r²SCAN run on Dy₂Mn₃Si₅ (P4/mnc) finished: bulk modulus = 108 GPa
r²SCAN run on Ti₃Ga₂ (I4/mmm) finished: bulk modulus = 121 GPa
r2SCAN+U run on CuMgO₂ (I4₁/amd) finished: bulk modulus = 156 GPa
r²SCAN run on Mn₂NiCuSb₂ (F4̄3m) finished: bulk modulus = 101 GPa
r²SCAN run on YFeOs (P4₁22) finished: bulk modulus = 146 GPa
r²SCAN run on NbNiSi (P6̄2m) finished: bulk modulus = 215 GPa
r²SCAN run on Lu₃InC (Cmcm) finished: bulk modulus = 82 GPa
r2SCAN+rVV10 run on NaCl-type LiI finished: bulk modulus = 23 GPa; vs experimental value: bulk modulus 17.1 GPa (NaCl structure, 298 K, adiabatic)
r²SCAN run on TaVO₃F₄ (Cc) finished: bulk modulus = 12 GPa
r2SCAN+U run on Ba₃Ti₄O₉ (C2) finished: bulk modulus = 132 GPa
GGA-PBEsol run on Zr₂Co₂NiCuAl₂ (R3m) finished: bulk modulus = 166 GPa
r2SCAN+rVV10 run on CoO(OH) (R3m) finished: bulk modulus = 161 GPa
r2SCAN+rVV10 run on ZrSe2S (P21/m) finished: bulk modulus = 41 GPa
r2SCAN+U run on Li₄Co₃CrO₈ (R3̄m) finished: bulk modulus = 157 GPa
r²SCAN run on Hf5GaAs3 (P63/mcm) finished: bulk modulus = 140 GPa
r2SCAN+U run on Fe6InRh5O18 (P3) finished: bulk modulus = 222 GPa